According to r2SCAN+rVV10, Fm-3m CaF2(110) on top of Fm-3m BaTe(100) has an ideal work of separation (W_sep) of 0.396 J m⁻², a d_min (film–substrate) of 2.66 Å and an interface dipole of -1.03 eV.